monoclinic Ba2Sr2AsSbBr2 in P2/m / PET-MAD-S 1.6 (machine-learned potential) / cell volume per atom 38 Å^3/atom